Q: What does r2SCAN+rVV10 give for Ba2SiP2 (P21/c, no. 14) (remark: without LO-TO splitting)?
A: The top optical phonon is 529 cm-1.

Q: What does r2SCAN give for Ca3Fe2N4 (Imm2) (remark: without LO-TO splitting)?
A: The top optical phonon is 815 cm-1.

Task: estimate the r2SCAN+U result for BaVSi2O7 (Cmcm, no. 63) (remark: without LO-TO splitting).
Answer: top optical phonon 1224 cm-1

Task: estimate the r2SCAN+rVV10 result for Cs6K3GaSb4 (P63/mmc, no. 194) (remark: without LO-TO splitting).
Answer: top optical phonon 196 cm-1

Task: estimate the r2SCAN result for Tb2SiO4Se (Pbcm) (remark: without LO-TO splitting).
Answer: top optical phonon 975 cm-1

Q: What does r2SCAN give for Zr9Mo4O3 (P63/mmc, no. 194) (remark: without LO-TO splitting)?
A: The top optical phonon is 471 cm-1.

Q: What does r2SCAN give for stannite CuZn2GaSe4 (remark: without LO-TO splitting)?
A: The top optical phonon is 242 cm-1.

Task: estimate the r2SCAN+U result for InCrO3 (Pnma, no. 62) (remark: without LO-TO splitting).
Answer: top optical phonon 690 cm-1

Q: What does r2SCAN give for RbPO3 (Pnma) (remark: has imaginary modes; without LO-TO splitting)?
A: The top optical phonon is 1263 cm-1.

Task: estimate the r2SCAN result for sodalite (Na4Al3Si3O12Cl) (remark: without LO-TO splitting).
Answer: top optical phonon 1080 cm-1

Task: estimate the r2SCAN+rVV10 result for Sr4P2Te (Fd-3m, no. 227) (remark: without LO-TO splitting).
Answer: top optical phonon 279 cm-1

Q: What does r2SCAN give for Ba6Mg11F34 (P-1) (remark: without LO-TO splitting)?
A: The top optical phonon is 550 cm-1.

Q: What does r2SCAN+U give for V2SiO4 (Pnma, no. 62) (remark: without LO-TO splitting)?
A: The top optical phonon is 965 cm-1.

Task: estimate the r2SCAN result for GeV4Se4S4 (F-43m, no. 216) (remark: without LO-TO splitting).
Answer: top optical phonon 425 cm-1

Task: estimate the r2SCAN result for AgAs2O6 (C2/m, no. 12) (remark: has imaginary modes; without LO-TO splitting).
Answer: top optical phonon 745 cm-1

Task: estimate the r2SCAN+U result for BaV3O8 (P-1, no. 2) (remark: without LO-TO splitting).
Answer: top optical phonon 943 cm-1